PdCuNiSn [F-43m], on the lattice of AgCuNiSn; DFT (PBEsol); average nearest-neighbour interatomic distance 2.686 Å; avg. NN distance at the Pd site (8 neighbors) 2.686 Å